DFT results

crystal	space group	case	method	result
ZnBeSi2N4	Pc	-	HSE06	net magnetic moment 0.0 μB per atom
NaGeSbO5	C2/c	-	HSE06	theoretical least direct gap 4.14 eV; theoretical band gap with spin-orbit coupling 4.14 eV
vysotskite (PdS)	-	(121) surface	r2SCAN	adsorption energy of whole H2O in r2SCAN -0.97 eV
(001)-oriented Sr2O2F2 surface	C2/m	-	r2SCAN+rVV10	ionization potential 4.9 eV
ZnSiSb2	I-42d	-	HSE06+D3	net magnetic moment 0.0 μB per atom
Cu3RbS2	C2/m	-	HSEsol	theoretical band gap 1.5 eV
beta-GaSe	P63/mmc	H_i center	the study of a defect in DD-RSH-CAM (with r2SCAN+rVV10's lattice and size correction)	defect's acceptor level by DD-RSH-CAM, above the valence-band top 1.03 eV; defect's deepest level by DD-RSH-CAM, from the nearer band edge 1.03 eV; interstitial hydrogen's donor level below the conduction-band bottom, by DD-RSH-CAM 1.15 eV; formation energy of interstitial H⁺ at the valence-band top, from H2 gas, by DD-RSH-CAM 0.87 eV
(114)-oriented Cu6YSi2 surface	I4/mmm	slab: large	RPBE	adsorption energy of H by RPBE -0.286 eV
FeIr4	I4/m	dilute Hg solute	r2SCAN	heat of solution of Hg 1.88 eV; heat of solution of Hg at saturation 1.88 eV; change of volume by one atom of Hg 7.2 Å³
AlScMgO4	P2/m	-	HSE06	theoretical least direct gap 5.94 eV; density 3.55 g/cm³; energy above competing phases 35 meV/atom
Sr8MgMn3Ge8O4S24	I-4	-	r2SCAN	shear modulus 20 GPa; Young's modulus 53 GPa
Ca3La2Ag3TiF18	P1	-	PBE0	net magnetic moment 0.0 μB per atom
Cr2GaC MAX phase	P63/mmc	(10-11) surface	PBEsol	surface energy 2.2 J/m²
(100)-oriented Nd2SiS surface	I41/amd	-	r2SCAN+rVV10	surface energy 0.9 J/m²
Sc10In3Te3	P-62m	-	r2SCAN	bulk modulus 73 GPa
CdMg2Te3	Cc	-	r2SCAN+rVV10	share of the equilibrium shape on its main form of face 33 %; sphericity of the equilibrium shape 0.90